[LDA] orthorhombic Al2As2In3P3 (Imm2, No. 44): energy of formation = -0.34 eV per atom
[r²SCAN] hexagonal Hf2N2Se (P6_3/mmc, No. 194): energy of formation = -1.90 eV per atom